{"formula": "ZrNbCSn", "sg": "P-3m1", "xc": "r2SCAN+D3(BJ)-ATM", "enthalpy of formation [eV per atom]": -0.7}
{"formula": "In2Ti2O7", "sg": "C2/m", "case": "biaxial ε∥ = -3%, (001) plane", "xc": "CAM-B3LYP+SOC", "remark": "without LO-TO splitting", "highest optical phonon frequency at Γ [1/cm]": 941}
{"formula": "Al3BN2P2", "sg": "P-4m2", "xc": "MS2", "enthalpy of formation [eV per atom]": -0.9}
{"formula": "InGeS3", "sg": "C2/m", "case": "biaxial ε∥ = -3%, (001) plane", "xc": "DFT (LDA)", "theoretical minimum direct band gap [eV]": 1.090}
{"formula": "NbCd3", "sg": "Pm-3m", "xc": "PET-OMat-S (machine-learned potential)", "lowest zone-center optical phonon frequency (negative if imaginary) [1/cm]": 96.83}
{"formula": "HfZr3Nb4N4", "sg": "I4mm", "xc": "MACE-MPA-0 (machine-learned potential)", "elastic stiffness coefficient c44 [GPa]": 68.37, "Poisson's ratio from the Hill-averaged bulk and shear moduli": 0.320, "polycrystalline longitudinal sound velocity [km/s]": 6.420, "speed of sound (shear waves, polycrystal) [km/s]": 3.301, "Debye temperature ΘD from the average sound velocity [K]": 453.8}
{"formula": "KNaIn2I2Br2", "sg": "P2/m", "xc": "DD-r2SCANH", "theoretical energy gap [eV]": 4.1}
{"formula": "V3HfCN3", "sg": "I4mm", "xc": "MACE-MPA-0 (machine-learned potential)", "K0 [GPa]": 253}
{"formula": "BaZnGa2Al", "sg": "I-4m2", "case": "+1% uniaxial deformation along [001]", "xc": "r2SCAN+SOC", "DOS near EF (about ±0.2 eV) [states/eV per atom]": 0.317, "strain-induced change in total energy [meV atom⁻¹]": 0.504, "uniaxial tensile stress (negative in compression) [GPa]": 0.647}
{"formula": "AgCuAl2Te4", "sg": "I-4", "case": "biaxially strained by +3% in the (100) plane, cell otherwise fixed", "xc": "GW (G₀W₀@HSE06)", "theoretical energy gap [eV]": 2.0}
{"formula": "CrCu3As2", "sg": "P-4m2", "xc": "DFT-PBEsol", "net magnetization [Bohr magnetons per atom]": 0.3}
{"formula": "MgYCu2", "sg": "P4/mmm", "xc": "DFT-HSE06", "remark": "doubtful: it includes the strain energy of another functional's geometry", "enthalpy of formation [eV per atom]": -0.1}
{"formula": "Pd2P4SO11", "sg": "P2", "xc": "DFT-PBEsol", "static relative permittivity": 5}
{"formula": "AgCd2InS4", "sg": "I-42m", "case": "on the lattice of AgZn2InS4", "xc": "HSE12s", "theoretical energy gap [eV]": 2.2}
{"formula": "SiSTe", "sg": "R-3m", "case": "biaxial ε∥ = +0.75%, (0001) plane", "xc": "HSE06+D3(BJ)", "DOS near EF (about ±0.2 eV) [states/eV per atom]": 0.250}
{"formula": "SrCd2Al3", "sg": "P6/mmm", "xc": "DFT-r2SCAN", "phonon resistivity ρph perpendicular to c at T = 300 K [μΩ·cm]": 18.29, "phonon-induced electrical resistivity in the c direction at 300 K [μΩ·cm]": 14.92, "electron-phonon coupling parameter": 0.632, "conduction-electron mean free path at 300 K [nm]": 7.556}
{"formula": "HgZn3Se3Te", "sg": "P3m1", "xc": "DFT-r2SCAN", "D_calc [g/cc]": 6.154, "mean distance to the closest neighbouring atom [angstrom]": 2.515, "unit cell dimension a [angstrom]": 4.138, "unit-cell edge length c [angstrom]": 13.85, "avg. NN distance at the Hg site (4 neighbors) [angstrom]": 2.729}
{"formula": "Ca2Co4B4ON", "sg": "Cmmm", "case": "-2.4% uniaxial strain along [100]", "xc": "CHGNet 0.3.0 (machine-learned potential)", "remark": "without LO-TO splitting", "highest optical phonon frequency at Γ [1/cm]": 1013}
{"formula": "Pt2AgCu5", "sg": "P4/mmm", "xc": "r2SCAN+SOC", "enthalpy of formation [eV per atom]": -0.1}
{"formula": "In5As2Sb3", "sg": "Imm2", "case": "biaxial ε∥ = -4.5%, (001) plane", "expt.": "unstrained InAs0.4Sb0.6 (alloy, F-43m): optical gap = 0.1 eV (298 K, approximate composition of gap minimum; may be raised by Moss-Burstein shift, optical absorption)", "xc": "HISS", "theoretical minimum direct band gap [eV]": 0.449, "strain-induced change in total energy [meV atom⁻¹]": 34.69, "mean biaxial stress (tension positive) [GPa]": -4.105}
{"formula": "MgZnO2", "sg": "I41/amd", "xc": "PET-OMAD-S (machine-learned potential)", "mean atomic volume [Å³/atom]": 10}
{"formula": "CdIn2SiO6", "sg": "R3", "case": "+2.25% biaxial strain in the (0001) plane", "xc": "DFT-r2SCAN", "mean atomic volume [Å³/atom]": 12}
{"formula": "SrPdH4", "sg": "Immm", "xc": "r2SCAN+D3(BJ)", "maximum zone-centre vibrational frequency of the computational cell [1/cm]": 1971}
{"formula": "CaRu2GeP", "sg": "I4mm", "xc": "DFT-PBEsol", "theoretical energy gap [eV]": 0.0}